Calculated properties

Crystal & Space group & Case & Method & Lowest optical phonon frequency at Γ (imaginary shown as negative) [cm^-1] \\
\hline
HfAgCu4 & F-43m & - & MACE-MPA-0 (machine-learned potential) & 90.11 \\
trigonal HfZrPtSe6 & P3m1 & - & rVV10 & 20.43 \\
ZnNbF6 & P312 & - & PET-OMAD-S (machine-learned potential) & 102.5 \\
Ge6SiC & R3m & +1% uniaxial strain along [0001] & MACE-MPA-0 (machine-learned potential) & 48.52 \\
rhombohedral SnSi3 & R-3m & +3% biaxial strain in the (0001) plane & GFN1-xTB (tight binding) & 42.56 \\
Cd4Hg2Se2TeS3 & C2 & at 4 GPa & Stillinger-Weber (force field) & 69.11 \\
triclinic BaCu2TiTe3Se & P1 & - & r2SCAN+D3(BJ)-ATM & 22.48 \\
t-HfO2 & - & +3.6% shear strain between [001] and [110] & DFT-HSE06 & 85.01 \\